Simulation summary

According to PBE+D3(BJ), Hf5S6Se2Te2 (space group Cm, no. 8) (ε_[100] = +2%, uniaxial) has an energy relative to the unstrained cell of 0.809 meV/atom and a uniaxial stress, positive in tension of 0.566 GPa.